Calculated properties

## H_i near the SiO2/Si0.5Ge0.5(001) interface, Si0.5Ge0.5 coherently strained to Si, 4.0 Å into the Si0.5Ge0.5 from interface 2, bonded to 2 Si at charge +1, bonded to 1 Si at charge -1
HISS results
remark: one site in one model; a metastable level in HSE06; the same calculation in HSE06 missed its lab check
(0/-1) charge transition level above the VBM of Si0.5Ge0.5: 0.40 eV